First-principles data

Within r²SCAN+rVV10, a freestanding sheet of ordered NiTe0.5Se1.5 in R-3m (layer count 1) (remark: doubtful) is found to have a near-Fermi-level density of states (DOS, window half-width ≈ 0.2 eV) of 0.450 states/eV per atom.

ordered Ba0.5Sr0.5Se0.25Te0.75 in Cmmm was studied in PBEsol+D3(BJ), where its formation energy from the elements equals -1.81 eV atom⁻¹.